Q: What does r2SCAN with semicore states give for an O atom (bonded to 1 In, 2 Ga and 1 Zn at 1.81 to 2.63 Å) in amorphous InGaZnO4 of low density (5.24 g/cm³) (defect-free, quenched sample 1) (remark: such values missed their lab check; a learned potential made the glass; the sign means little, as η is near 1)?
A: The oxygen-17 quadrupolar coupling C_Q is 2.97 MHz.